First-principles data

When BeHg<sub>2</sub>ZnTe<sub>4</sub> [R3m] (+1.2% isotropic strain within the (10-10) plane) is calculated with r2SCAN, the volume per atom is 30.8 A^3/atom. When ScY<sub>3</sub>Ag<sub>2</sub> [P4/mmm] (at the lattice parameters of LaY<sub>3</sub>Ag<sub>2</sub>) is calculated with r2SCAN, the electron-phonon resistivity at 300 K is 60.0 μΩ·cm. When SnSc<sub>4</sub>S<sub>7</sub> [P-3m1] is calculated with vdW-DF2, the m<sub>e</sub>* is 2.53 m₀. When Ca3SnF2 [Cmcm] (+0.8% biaxial strain in the (001) plane) is calculated with PBEsol, the calculated min. direct gap is 1.047 eV. When BeHg<sub>3</sub>S<sub>4</sub> [I-42m] is calculated with PBEsol, the second-order elastic constant C<sub>13</sub> is 58.69 GPa, the second-order elastic constant C<sub>33</sub> is 85.22 GPa, the second-order elastic constant C<sub>44</sub> is 31.05 GPa, the Poisson's ratio (Hill) is 0.348, the longitudinal acoustic velocity (polycrystalline average) is 3.762 km s⁻¹ and the polycrystalline transverse sound velocity is 1.815 km s⁻¹. When Cs2MoOCl5 [I4mm] is calculated with r2SCAN, the net magnetization is 0.11 μB per atom. We ran LDA on Zr3C2As [P63/mmc] and found that its DOS within ~0.4 eV of E<sub>F</sub> is 0.353 states/eV per atom. We ran HSE06+D3(BJ) on 2H-NbS<sub>2</sub> and found that its volume per atom is 17.7 A^3/atom.